DFT results

HSE06-D3(BJ)//r2SCAN+rVV10 run on a-SiO2 (4.1 OH/nm²), reaction O-H* + HfCl4 → O-HfCl3* + HCl at a full inhibitor layer of (dimethylamino)dimethyl(3,3,3-trifluoropropyl)silane (bound by SiMe2(C2H4CF3)(NMe2) + H* → SiC5H10F3* + C2H7N; 2.1 per nm²), 1.45 nm² supercell (remark: not checked against measurements; one patch of a glass that a learned potential made; the slab has a lower form) finished: apparent activation energy relative to the separated reactants = 0.29 eV, reaction barrier from the adsorbed state = 0.91 eV, transition-state energy difference between the inhibited and uninhibited surfaces (inhibited − uninhibited, each at its best site) = 1.02 eV, ΔE_rxn (separated reactants → adsorbed products) = 0.00 eV, reaction energy from the separated reactants to the separated products = 0.13 eV
optB88-vdW//r2SCAN+rVV10 run on clean Cu(111), reaction Ru(dmpd)2 → C14H21Ru* + H* (by C-H scission; Ru(dmpd)2 = bis(2,4-dimethylpentadienyl)ruthenium) at a full inhibitor layer of aniline (bound by aniline → C6H6N* + ½ H2; 5.4 per nm²), 1.48 nm² supercell (remark: not checked against measurements; a surface atom is drawn up, over an unknown barrier; from a constrained structure, not a true saddle) finished: apparent activation energy relative to the separated reactants = 2.78 eV, reaction barrier from the adsorbed state = 3.45 eV, transition-state energy difference between the inhibited and uninhibited surfaces (inhibited − uninhibited, each at its best site) = 2.41 eV
optB88-vdW//r2SCAN+rVV10 run on bare Ru(0001), reaction MeSO3H → O3SMe* + H* (by O-H scission; MeSO3H = methanesulfonic acid), 1.01 nm² cell (remark: r2SCAN+rVV10 missed its lab check on barriers) finished: apparent activation energy relative to the separated reactants = -0.79 eV
rev-vdW-DF2//r2SCAN+rVV10 run on clean Mo(110), reaction MoO2Cl2 → MoOCl2* + O* at a full inhibitor layer of CF3C2H4SH (bound by CF3C2H4SH → C3H4SF3* + ½ H2; 5.9 per nm²), 1.54 nm² supercell (remark: not checked against measurements; the top may be a constrained point on the way into the layer) finished: apparent activation energy relative to the separated reactants = 3.94 eV, transition-state energy difference between the inhibited and uninhibited surfaces (inhibited − uninhibited, each at its best site) = 8.58 eV
rev-vdW-DF2//r2SCAN+rVV10 run on bare TiN(100) slab, reaction Ru(cymene)(chd) → Ru(cymene)* + chd* (Ru(cymene)(chd) = (1,3-cyclohexadiene)(p-cymene)ruthenium) at a full inhibitor layer of acetic acid (bound by AcOH → C2H3O2* + ½ H2; 5.6 per nm²), less one molecule per cell,, 1.78 nm² supercell (remark: not checked against measurements; from a constrained structure, not a true saddle) finished: apparent activation energy relative to the separated reactants = 4.65 eV, reaction barrier from the adsorbed state = 5.52 eV
optB88-vdW//r2SCAN+rVV10 run on clean Co(0001), reaction MoCl5 → MoCl4* + Cl* at a full inhibitor layer of butanal (bound by butanal → C4H7O* + ½ H2; 6.1 per nm²), 1.47 nm² supercell (remark: not checked against measurements; an unconfirmed saddle; the inhibitors move aside, over an unknown barrier) finished: apparent activation energy relative to the separated reactants = 1.20 eV
r2SCAN+rVV10 run on clean W(110), reaction MoO2(acac)2 → MoO(acac)2* + O* (MoO2(acac)2 = bis(acetylacetonato)dioxomolybdenum) at a full inhibitor layer of acetic acid (bound by AcOH → C2H3O2* + ½ H2; 7.4 per nm²), 1.48 nm² supercell (remark: not checked against measurements; from a constrained structure, not a true saddle; the inhibitors move aside, over an unknown barrier) finished: apparent activation energy relative to the separated reactants = 3.80 eV, reaction barrier from the adsorbed state = 4.62 eV, transition-state energy difference between the inhibited and uninhibited surfaces (inhibited − uninhibited, each at its best site) = 10.06 eV
optB88-vdW//r2SCAN+rVV10 run on a-HfO2 (6.7 OH/nm²), reaction O-H* + Hf(OiPr)4 → O-Hf(OiPr)3* + iPrOH (Hf(OiPr)4 = tetraisopropoxohafnium) at a full inhibitor layer of aniline (bound by aniline + OH* → C6H6N* + H2O; 4.2 per nm²), less one molecule per cell,, 1.19 nm² supercell (remark: not checked against measurements; from a constrained structure, not a true saddle; one patch of a glass that a learned potential made; the true top may be higher) finished: apparent activation energy relative to the separated reactants = -0.58 eV, transition-state energy difference between the inhibited and uninhibited surfaces (inhibited − uninhibited, each at its best site) = 2.02 eV